Calculated properties

sapphire (Al2O3), complex formed by H at an interstitial site and a Ca-on-Al substitution, charge +2, spin 1, about C1 symmetry, nucleus: Al with 6 O at 1.80 to 2.12 Å, 5.85 Å from the atom with the most spin
functional: HSE06 hybrid DFT
Voronoi spin population of the atom: -0.006 electrons
site-projected net spin of s character (PAW sphere): -0.003 electrons
spin-up minus spin-down p occupation in the atom's PAW sphere: -0.004 electrons
d-projected spin magnetization within the atom's PAW sphere: -0.001 electrons

monoclinic HfO2 (P21/c, no. 14), complex formed by a Ti-on-Hf substitution and a N-on-O substitution, charge +2, spin 1/2, on the O site with 3 Hf at a mean 2.08 Å, about C1 symmetry, nucleus: Ti with 6 O at 1.92 to 2.26 Å and 1 N at 2.01 Å, part of the defect, 2.01 Å from the atom with the most spin
functional: PBEsol on HSE06 geometries
Voronoi spin population of the atom: -0.025 electrons

4H-SiC (P63mc), Be on Si's site next to Sc on Si's site, 4H polytype, charge -2, spin 1/2, on the hexagonal site of Si and the quasi-cubic site of Si, about Cs symmetry, nucleus: C with 3 Si at 1.87 to 1.88 Å, 1 Be at 1.92 Å and 1 Sc at 2.79 Å, 3.2 Å from the atom with the most spin
functional: r2SCAN on HSE06 geometries
Voronoi spin population of the atom: 0.024 electrons

c-Si, complex formed by a Te substitutional and an Au substitutional, charge +1, spin 1, about C3v symmetry, nucleus: Au with 3 Si at 2.40 Å and 1 Te at 2.74 Å, part of the defect and with the most spin
functional: DD-PBE0 on HSE06 geometries
remark: the ground state is unsure
Voronoi spin population of the atom: 0.333 electrons